Calculated properties

Compound	Symmetry	Functional	Valence spin splitting [meV]	Conduction spin splitting [meV]	Conduction spin splitting coefficient α [eV Å]
HfZrON$_{2}$	#107	r²SCAN+SOC	8	0.00	0.06